First-principles data

HISS+SOC gives SnZrS2TeSe [#6] (2/2 superlattice) an electronic density of states near the Fermi level (within about 0.4 eV) of 0.126 states/eV per atom.